Within r2SCAN meta-GGA, CaY3Ag4 (space group P4/mmm) is found to have a calculated VBM–CBM gap of 0.0 eV.
Within HSE06 hybrid DFT, NiPdCuAu (space group I-4m2) is found to have a calculated VBM–CBM gap of 0.0 eV.
Within HSE06 hybrid DFT, Cr2P5O15 (space group P2/c) is found to have a calculated VBM–CBM gap of 0.6 eV.
VCoRhPt (space group Pmmm) was studied in r2SCAN meta-GGA, where its calculated VBM–CBM gap equals 0.0 eV.
RbNiPaTe3 (space group P2_1/m) was studied in HSE06 hybrid DFT, where its calculated VBM–CBM gap equals 0.8 eV.
Within r²SCAN+rVV10, TlNbCl6 (space group C2/c) is found to have a calculated VBM–CBM gap of 2.4 eV.
Rb2SrMnF6 (space group Fm-3m) was studied in HSE06 hybrid DFT, where its calculated VBM–CBM gap equals 4.6 eV.
Within r²SCAN+rVV10, Na2ZrBr6 (space group P-31m) is found to have a calculated VBM–CBM gap of 3.1 eV.
C12H18Cl2N2O2 (space group P-1) was studied in r²SCAN+rVV10, where its calculated VBM–CBM gap equals 3.0 eV.
La2NiPdSb2 (space group P-6m2) was studied in HSE06 hybrid DFT, where its calculated VBM–CBM gap equals 0.0 eV.
Within r2SCAN meta-GGA, Zr2Cr3Ir (space group Cmcm) is found to have a calculated VBM–CBM gap of 0.0 eV.
Within HSE06 hybrid DFT, La3Fe2Cr2CmO12 (space group Pmm2) is found to have a calculated VBM–CBM gap of 3.5 eV.